Task: estimate the r²SCAN result for off-center C_Al in Re$_2$Al in I4/mmm (remark: not checked against measurements).
Answer: formation energy relative to that of C's most stable site (extreme Re-rich limit, where a native defect costs no energy) 0.48 eV, formation energy relative to that of C's most stable site (extreme Al-rich limit, where a native defect costs no energy) 2.30 eV and formation energy relative to that of C's most stable site (chemical potentials midway between their two extremes) 1.39 eV